Computed values

Within rev-vdW-DF2, *Al(CH₃)₂ClI + *Cu → *Al(CH₃)ClI + *Cu(CH₃) on CuAl(001) (η2, Al/Cu-terminated, cell axes b < c < a) (remark: this method puts whole depositions too far uphill) is found to have an energy change of the surface reaction, each species adsorbed on its own of -0.64 eV.

The reaction Zr-O + HCl → Zr-Cl + H-O of one molecule with one Zr-O bond in a-Zr₂Al₂O₇ (minimum over the sampled bonds of this type) was studied in r2SCAN on r2SCAN+rVV10 geometries (remark: the same calculation in r2SCAN+rVV10 missed its lab check on reaction energies; a learned potential made the glass; the search is unsure in glasses with a metal; the attacked bond doesn't fully break), where its net reaction energy E_rxn (reference: molecule in vacuum and empty glass matrix, negative values favorable) equals 0.07 eV.

the reaction CH3N(C)CH2CH(CH3)O* → CH3N(C)CH2C(CH3)O* + H* on Ni(111) was studied in r2SCAN+rVV10//rev-vdW-DF2 (remark: not checked against measurements), where its energy change of the surface reaction, each species adsorbed on its own equals 0.46 eV.

Within r2SCAN+rVV10//rev-vdW-DF2, the reaction H2* → 2 H* on Si-terminated PtSi(011) (axes b < a < c) precovered with 15.8 Si per nm² (surface cell area 1.58 nm²) (remark: not checked against measurements; the surface itself rearranges; the layer rearranges into a lower form than its reference; an adsorbed state may be short-lived; the search may have missed a lower arrangement of the layer) is found to have an energy change of the surface reaction, each species adsorbed on its own of -1.22 eV.